DFT results

When Pt$_9$NiMn$_2$ in P$\bar{3}$m1 is calculated with DFT (r2SCAN), the near-Fermi-level density of states (DOS, window half-width ≈ 0.4 eV) is 0.807 states/eV per atom, the spin polarization near the Fermi level is -8.97 % and the largest single-site spin moment (m$_{max}$) is 4.128 μ_B.